DFT results

r2SCAN+D4 run on rhombohedral Hf3C2Te2 (R-3m) finished: enthalpy of formation = -0.95 eV atom⁻¹
DFT (r2SCAN) run on cubic Ba2BiInO6 (Fm-3m) finished: G = 80 GPa, elastic modulus (E) = 200 GPa
DFT (r2SCAN) run on rhombohedral ordered LiTa0.75Nb0.25O3 (R3) finished: volume per atom = 10.5 Å^3/atom
revTPSS run on tetragonal NbGeSb (P4/nmm) finished: volume per atom = 18.9 Å^3/atom